First-principles data

ωB97X-D3(BJ) predicts that the gas-phase silylation SiH(N(CH3)2)3 + SiH4 → CH3N(CH3)Si(N(CH3)2)(SiH3)N(CH3)CH3 + H2 has an entropy change of the reaction at 298 K and 1 bar of -12.9 J/(mol K) and a vibrational zero-point term in ΔrH of -11.9 kJ/mol.
r2SCAN+rVV10 gives polar orthorhombic (Pca21) ZrO2 with La on 6.25% of the cation sites and compensating vacancies on 1.56% of the O sites ((001) film at -3% biaxial strain, one quasi-random Zr30La2O63 cell, single domain, axis 1 the long one and 3 along the polarization as counted from fluorite) (remark: functionals disagree widely) a clamped-ion piezoelectric constant e33 of 0.62 C/m² and an e33^int of -1.15 C/m².
r2SCAN with HSE06 band edges + a polaron self-interaction correction predicts that interstitial Zn in ferroelectric LiNbO3 (space group R3c) (in the growth that favours it most, with chemical potentials relative to the elements of 0 eV for Zn) (remark: a lower state may be missing; not checked against measurements) has a formation energy at the VBM for charge state +1 of -2.11 eV.
HSE gives Hᵢ in monoclinic gallium oxide (q = +1) a dNN(H–O) of 1.06 Å, a k_stretch(H–O) for the nearest O of 15.4 eV/Å², an interatomic distance r_H–O (2nd nearest O) of 1.39 Å, a H–O stretching force constant for the 2nd nearest O atom of -3.8 eV/Å², a H–Ga distance to the 2 nearest Ga neighbors of 2.35 Å and a longitudinal force constant ΦL(H–Ga) for the 2 Ga atoms nearest to H of 2.9 eV/Å².
transition-state theory on r2SCAN+rVV10 gives one HF molecule in Si₄₀C₄₄H₆₀ model of a-SiC:H at 42 at% H (bottleneck of the migration path in one cell (ring of 9 Si, 9 C), centred 1.58 Å from the nearest unperturbed host atom, with a shortest contact of 1.51 Å between H and H) (remark: not checked against measurements; the glass is a bond-switching model; uncertain by an order of magnitude or more; a real film may be far more permeable) a decadic logarithm of the gas permeability coefficient in mol·m⁻¹·s⁻¹·Pa⁻¹ for that cell at infinite dilution and 200 °C of -22.9 and a decadic logarithm of the gas permeability coefficient in mol·m⁻¹·s⁻¹·Pa⁻¹ for that cell at infinite dilution and 400 °C of -20.6.
rev-vdW-DF2 gives a single C_Si defect 4.6 Å beneath the Si-terminated NiSi₂(111) surface (carbon relaxes away from the ideal site) (remark: this method missed its lab check on pure metals; a whole plane shifted sideways, so it may depend on the slab's size) a substitution energy of C for Si (C referenced to gas-phase CH₄ minus 2 H₂, Si to solid Si) of 4.83 eV.
r2SCAN+rVV10 gives a 4-atom Ta cluster on bare Si(100), with buckled dimers (p(2×2)) (unreacted with the surface) (remark: this method missed its lab check; an atom lies within the surface; may include a change of the surface itself; the flat form isn't level) an energy of the heaped or upright form less the flat-lying form of 2.02 eV.
GGA-PBEsol predicts that zinc- and molybdenum-codoped wurtzite AlN, with 12.5% and 4.17% of cation sites occupied, respectively (σ = 0, single SQS configuration, Al₄₀Zn₆Mo₂N₄₈) (remark: not checked against measurements) has a unit-cell dimension a of 3.148 Å and a lattice parameter c of 5.018 Å.
HSE gives Hf_Al in wurtzite aluminum nitride (most favourable atomic arrangement for each defect charge) (remark: the spin is unsure; not checked against measurements) a (0/-) defect level above the top of the valence band of 5.44 eV, a pressure coefficient of the (0/-1) charge transition level with respect to the valence band edge of 11 meV/GPa and a linear pressure coefficient of E_CBM − ε(0/-1) of 33 meV/GPa.
GGA-PBEsol gives the band of the rock of CH3 bonded to N (mixed with the umbrella of CH3 bonded to Si; the highest in wavenumber of 4 such; one mode per cell) at the reacting site before the step O-H* + O-SiMe2(NMe2)* → (O)2SiMe2* + HNMe2 (earlier: SiMe2(NMe2)2 binds at O-H and loses NMe2 as HNMe2) on amorphous SiO₂ with a surface OH density of 4.1 nm⁻² (in-plane cell area of 1.5 nm²) (remark: such values missed their lab check in r2SCAN+rVV10; one small patch, and a learned potential made the glass) a harmonic vibrational wavenumber ν̃ of 1226 cm⁻¹.
r²SCAN predicts that a Ga atom (neighbours O at 1.82, 1.87 and 1.94 Å; H at 1.56 Å; nearest metal Zn at 3.02 Å; 1.56 Å from the defect) at an O vacancy holding two H (charge +2; as one H on metal and a hydroxyl; the missing O was bonded to 3 Ga; nearest metals Ga at 1.8 Å, Ga at 2.4 Å, Ga at 2.8 Å, Ga at 2.9 Å and Ga at 3.1 Å) in amorphous In-Ga-Zn-O (In:Ga:Zn = 1:4:1) (remark: such values missed their lab check; a learned potential made the glass; the sign means little, as η is near 1) has a NQCC C_Q for Ga-71 of -25.6 MHz and a quadrupolar asymmetry parameter ηQ of 0.96.
rev-vdW-DF2 predicts that CHC adsorbed on the O-precovered Al-terminated θ-CuAl₂(001) surface (13.7 O atoms/nm²) (in-plane cell area 1.46 nm²) (remark: this method missed its lab check on clean surfaces; the surface itself rearranges; the layer rearranges into a lower form than its reference; the layer has a lower arrangement that the search missed; may include a further rebuilding of the surface) has a formation energy relative to CH₄(g) and H₂(g) of 3.25 eV and an E_ads − E_ads(clean surface), positive if weaker of -0.01 eV.
rev-vdW-DF2//r2SCAN+rVV10 predicts that the reaction AlCl3* + NH3(g) → AlCl3(NH3)* at a top Al atom (originally bonded to 3 O) on bare (0001) surface of α-Al₂O₃ (surface area of 1.37 nm² per cell) (remark: not checked against measurements; a state may be metastable) has a reaction energy of the ligand's uptake of 1.03 eV.
HSE06 on r2SCAN+rVV10 geometries gives lanthanum-doped Hf₀.₅Zr₀.₅O₂, antipolar orthorhombic phase (Pbca), 6.25% of cation sites doped, 1.56% of oxygen sites vacant as compensation (coherent with the (001) plane of the polar phase at +3% biaxial strain, in its own most stable orientation, one SQS supercell (Hf₁₅Zr₁₅La₂O₆₃)) (remark: not checked against measurements) a highest occupied energy level vs. that of the ferroelectric Pca2_1 film, aligned on the anions of 0.02 eV and a ΔE_CBM vs polar Pca21 film (anion alignment) of 0.36 eV.
r²SCAN gives face-centered cubic Rh(100) with a commensurate 1×1 adlayer of atomic hydrogen (one atom per cell) (primitive surface mesh) (remark: not checked against measurements; the layer's order was imposed; the layer has no moiré or disorder to scatter from) a R_inter (fraction of electrons reflected into another band) of 0.15.
rev-vdW-DF2 predicts that Pt₅P₂ (space group C2/c, No. 15) (remark: not checked against measurements) has a ΔHf(298 K) from Pt(s) and P(s, black), harmonic approximation of -0.376 eV per atom.
RPBE on rescaled rev-vdW-DF2 geometries predicts that Ta in place of one Co atom 3.0 Å below the Co/Si-terminated CoSi(100) surface (remark: the same calculation in rev-vdW-DF2 missed its lab check on pure metals; the clean slab may be magnetic) has an energy to replace one cobalt atom with tantalum, using solid tantalum and ferromagnetic solid cobalt as reservoirs of 1.98 eV.
B2GP-PLYP-D3(BJ)//ωB97X-D3(BJ) gives the gas-phase ion-pair formation e⁻ + MnO(OH)2 → MnO(OH)⁺ + OH⁻ + e⁻ (remark: not checked against measurements; spin-contaminated) a reaction threshold energy from thermochemistry at 0 K of 10.58 eV.
HSE06 on r2SCAN geometries predicts that a Zn atom (bonded to 4 O; 2.56 Å from the defect) at interstitial H (charge +1; as a hydroxyl; nearest metals Ga at 2.3 Å, Zn at 2.6 Å, Zn at 2.7 Å, Ga at 2.9 Å and In at 3.1 Å) in low-density amorphous InGaZnO₄ (5.53 g/cm³) (remark: such values missed their lab check; a learned potential made the glass) has a nuclear quadrupole coupling constant C_Q of ⁶⁷Zn of 27.7 MHz.
rev-vdW-DF2//r2SCAN+rVV10 predicts that tetrakis(dimethylamido)hafnium adsorbed on a full inhibitor layer of aniline (bound by aniline + OH* → C6H6N* + H2O; 4.2 per nm²), less one molecule per cell, on Cu₂O(100) with a bridging OH density of 5.6 nm⁻², as a model of the native oxide on Cu (A = 1.43 nm² per cell) (remark: not checked against measurements) has a non-dissociative adsorption energy (negative if bound) of -0.77 eV.
PBE0-D3(BJ)//ωB97X-D3(BJ) gives the electron-induced heterolytic cleavage AlHFCl → AlHCl⁺ + F⁻ in the gas phase (remark: not checked against measurements) a reaction threshold energy from thermochemistry at 0 K of 10.77 eV.
transition-state theory on rev-vdW-DF2//r2SCAN+rVV10 predicts that the reaction [C5H7O2]* + Hf(NMe2)4 → NMe2* + [C5H7O2]Hf(NMe2)3 (Hf(NMe2)4 = tetrakis(dimethylamido)hafnium) at a full inhibitor layer of acetylacetone (enol) (bound by Hacac + NH2* → C5H7O2* + NH3; 3.4 per nm²) on amorphous Si₃N₄ surface with 4.3 NH₂ nm⁻² and 4.3 NH nm⁻² (in-plane cell area 1.16 nm², pressure of the gas 10 Pa) (remark: not checked against measurements; from a constrained structure, not a true saddle; its edge-sharing tetrahedra may be unusually reactive; one patch of a glass that a learned potential made; other bonds change too; the slab has a lower form; with estimated vibrations) has an Arrhenius activation energy of the surface reaction starting from the adsorbed state at 250 °C of 5.63 eV, a log10[k(250 °C)/s⁻¹] for the adsorbed precursor state reacting of -41.1 and a lg of the reactive collision probability at the surface at 250 °C of -57.1.
r2SCAN+rVV10 gives adsorbed HBr on bare Ni(111) (associative (non-dissociative) adsorption at 1.20 nm⁻²) (remark: at best metastable, as a reacted form is lower in r2SCAN+rVV10) a Bader net charge on the adsorbed molecule or its fragments of 0.06 e, a change in surface work function due to the adsorbate of -0.60 eV and a magnitude of the net Hirshfeld spin moment on the adsorbate of 0.02 μB.
ωB97M-V//r2SCAN+rVV10 predicts that the reaction Zn* + 2 F* + 2 HBr(g) → Zn vacancy + ZnBr2(g) + 2 HF(g) at a top Zn atom (originally bonded to 5 F) on (110) facet of ZnF₂ (surface area of 1.65 nm² per cell) (remark: r2SCAN+rVV10 missed its lab check on which materials etch) has an overall reaction energy, normalized per atom removed of 2.15 eV.